{"compound": "Hf4Se10Ti", "system": "two-dimensional structure, biaxially strained in plane by +2%", "method": "r2SCAN meta-GGA", "ionization energy [eV]": 6.01}